First-principles data

| crystal | symmetry | method | result |
|---|---|---|---|
| La3PtAg | P-1, triclinic | r2SCAN meta-GGA | ⟨V_Bader⟩(La) 27.1 Å³; ⟨V_Bader⟩(Pt) 31.6 Å³; ⟨V_Bader⟩(Ag) 33.6 Å³ |
| La2ScCu3Ge4 | P-4m2, tetragonal | r2SCAN meta-GGA | ⟨V_Bader⟩(La) 22.2 Å³; ⟨V_Bader⟩(Sc) 11.8 Å³; ⟨V_Bader⟩(Cu) 16.0 Å³; ⟨V_Bader⟩(Ge) 22.7 Å³ |
| C5H7AgO2 | P2_1/c, monoclinic | r2SCAN+rVV10 | ⟨V_Bader⟩(Ag) 18.9 Å³; ⟨V_Bader⟩(H) 6.0 Å³; ⟨V_Bader⟩(C) 8.5 Å³; ⟨V_Bader⟩(O) 13.5 Å³ |
| Sr2AgAuP2 | P-6m2 | r2SCAN meta-GGA | ⟨V_Bader⟩(Sr) 18.5 Å³; ⟨V_Bader⟩(Ag) 22.8 Å³; ⟨V_Bader⟩(Au) 26.3 Å³; ⟨V_Bader⟩(P) 26.6 Å³ |
| Ba2IrSnN | P4/mmm | r2SCAN+rVV10 | ⟨V_Bader⟩(Ba) 26.7 Å³; ⟨V_Bader⟩(Ir) 28.1 Å³; ⟨V_Bader⟩(Sn) 40.4 Å³; ⟨V_Bader⟩(N) 13.1 Å³ |
| Ca3Ag8Sn | R3m, rhombohedral | r2SCAN meta-GGA | ⟨V_Bader⟩(Ca) 14.8 Å³; ⟨V_Bader⟩(Ag) 22.7 Å³; ⟨V_Bader⟩(Sn) 29.8 Å³ |
| YbNiC2 | Amm2, orthorhombic | r2SCAN meta-GGA | ⟨V_Bader⟩(Yb) 13.7 Å³; ⟨V_Bader⟩(Ni) 12.4 Å³; ⟨V_Bader⟩(C) 10.8 Å³ |
| Nb2V3Al | P63/mmc | r2SCAN meta-GGA | ⟨V_Bader⟩(Nb) 17.5 Å³; ⟨V_Bader⟩(V) 13.9 Å³; ⟨V_Bader⟩(Al) 14.3 Å³ |
| Ni4PtAl | C2/m, monoclinic | r2SCAN meta-GGA | ⟨V_Bader⟩(Ni) 11.6 Å³; ⟨V_Bader⟩(Pt) 19.3 Å³; ⟨V_Bader⟩(Al) 5.0 Å³ |
| PbFe2Cl6 | C2/c | r2SCAN+U+rVV10 | ⟨V_Bader⟩(Pb) 23.6 Å³; ⟨V_Bader⟩(Fe) 13.7 Å³; ⟨V_Bader⟩(Cl) 30.5 Å³ |
| BaMn8O16 | P2/c, monoclinic | r2SCAN+U | ⟨V_Bader⟩(Ba) 24.9 Å³; ⟨V_Bader⟩(Mn) 6.9 Å³; ⟨V_Bader⟩(O) 12.2 Å³ |
| KPu2Cl7 | Cmmm, orthorhombic | r2SCAN+U | ⟨V_Bader⟩(K) 26.0 Å³; ⟨V_Bader⟩(Pu) 19.8 Å³; ⟨V_Bader⟩(Cl) 33.7 Å³ |
| Fe3InSn5 | P6/mmm, hexagonal | r2SCAN meta-GGA | ⟨V_Bader⟩(Fe) 13.4 Å³; ⟨V_Bader⟩(In) 28.6 Å³; ⟨V_Bader⟩(Sn) 26.6 Å³ |
| Cs4AuI2Br | P2/m, monoclinic | r2SCAN+rVV10 | ⟨V_Bader⟩(Cs) 41.5 Å³; ⟨V_Bader⟩(Au) 52.5 Å³; ⟨V_Bader⟩(I) 63.0 Å³; ⟨V_Bader⟩(Br) 49.2 Å³ |
| MgTi3S6 | P-3m1, trigonal | r2SCAN+rVV10 | ⟨V_Bader⟩(Mg) 5.3 Å³; ⟨V_Bader⟩(Ti) 9.3 Å³; ⟨V_Bader⟩(S) 25.2 Å³ |
| Ba2CaZn3 | Cmmm | r2SCAN meta-GGA | ⟨V_Bader⟩(Ba) 30.6 Å³; ⟨V_Bader⟩(Ca) 16.5 Å³; ⟨V_Bader⟩(Zn) 35.1 Å³ |